Calculations on Mo(CO)6 on the (101) surface of α-cristobalite SiO2 carrying 4.9 F atoms per nm² (coverage 0.61 × 10¹⁴ cm⁻², molecular state) with RPBE-D3//r²SCAN+rVV10 (remark: not checked against measurements) yield an E_ads (negative for stable adsorption) of -0.44 eV.

With r²SCAN+rVV10, we obtain for polar orthorhombic (Pca21) HfO2 with Sc on 6.25% of the cation sites and W on 3.12% of the cation sites (stress-free, one quasi-random Hf29Sc2WO64 cell, uniform polarization reversal with oxygen crossing the cation planes, through Pbcm) (remark: not checked against measurements) a ferroelectric switching barrier of 164.5 meV per formula unit, an energy difference between the reversed and initial states at fixed dopant positions of 1.4 meV per formula unit and a spontaneous polarization Ps (half the switched charge along c) of 68.5 μC cm⁻².

With ωB97X-D3(BJ), we obtain for the WH2(O)F2 + BH3 → WH3(O)F + BH2F ligand-exchange transition state in the gas phase (2-step reaction in the singlet state, step 2) a d(B–F) for the bond formed by the reaction of 1.50 Å and a bond order (Mayer) of the B–F bond formed on going from reactants to products of 0.70.

Calculations on a Mo atom (bonded to 1 H at 1.81 Å and 10 Mo at 2.61 to 3.28 Å; bonded to the added H; in the electrode's outer plane) at interstitial H (1.6 Å into the monoclinic HfO2(010) from the electrode's outer plane) in a stack of Mo(110)/m-HfO2(010)/Mo(110) MIM structure with 5.6 added oxygen atoms per nm² with r²SCAN ΔSCF (remark: atoms' shifts narrowly missed their lab check; one small model of the interface) yield a ΔBE (Mo 3d, same atom, with defect minus without) of 0.08 eV.

With r²SCAN, we obtain for a Ge dangling bond (backed by three Ge) near the interface of GeO2 on Ge(001) (0.9 Å into the Ge from interface 1, total charge 0, reaction: Ge-H + HCl → Ge-Cl + H2) (remark: one path at one site in one model; not checked against measurements) an energy of the reaction's starting structure, taking the isolated uncharged passivated site plus HCl in vacuum as zero of 0.21 eV, a transition state (TS) energy with the non-interacting neutral passivated defect and HCl gas molecule as the reference of 1.88 eV, a final-state energy EFS measured from the neutral passivated site and gas-phase HCl at infinite separation of 0.81 eV and a reaction energy for infinitely separated reactants and products of 0.08 eV.

With LAK on r²SCAN geometries, we obtain for an O atom (bonded to 2 In and 1 Ga; 2.02 Å from the defect) at interstitial H (charge -1; as a hydroxyl; nearest metals In at 2.8 Å, In at 2.9 Å, Ga at 2.9 Å, In at 3.0 Å and In at 3.1 Å) in amorphous In-Ga-O with In:Ga = 2:1 (remark: such values missed their lab check; a learned potential made the glass; metals trap two of the electrons, and in HSE06 such forms are almost never as stable as charge +1; includes a lasting rearrangement of the glass) a ¹⁷O quadrupolar coupling constant C_Q of 3.86 MHz.

With r²SCAN+rVV10 on rescaled r²SCAN geometries, we obtain for one S atom captured by the Ti monovacancy in Ti2N (P42/mnm) (remark: not checked against measurements; the lowest interstitial has a host atom off its site, which may take a high barrier to reach; in the undisturbed crystal it would dissolve less, bind to vacancies more strongly and perhaps move faster) a log10 of the vacancy concentration per host atom required to trap 50% of the S at 100 °C of -19.7, a log10 of the vacancy concentration per host atom required to trap 50% of the S at 400 °C of -11.0 and a log10 of the vacancy concentration per host atom required to trap 50% of the S at 800 °C of -7.0.

Calculations on Ni deposition on an Ni(111) substrate by thermal ALD with sequential exposures to Ni(CO)4 and then CH3CH(CH3)OH (doses: 10 Pa for 2 s then 100 Pa for 10 s, with 5 s purges) with a mean-field microkinetic model on optB88-vdW//rev-vdW-DF2 (worse than guessing on published processes) (remark: this model missed its lab check; the model has no sink for the precursor's carbon, so any that stays limits growth; unlimited, CVD-like growth from an endless supply of gas, with solid C favoured) yield a net growth per cycle of nickel at a deposition temperature of 100 °C of 10 atoms/nm², a net growth per cycle of nickel at a deposition temperature of 200 °C of 5400 atoms/nm², a net growth per cycle of nickel at a deposition temperature of 300 °C of 160000 atoms/nm² and a net growth per cycle of nickel at a deposition temperature of 400 °C of 160000 atoms/nm².